Calculated properties

wurtzite GaN (P6<sub>3</sub>mc), point defect Sb<sub>Ga</sub>, net charge: +1, unpaired electrons: 1
functional: r²SCAN
on-site force constant of Sb (softest direction): 21.1 eV/Å²
on-site force constant of Sb (intermediate direction): 21.8 eV/Å²
on-site force constant of Sb (stiffest direction): 21.8 eV/Å²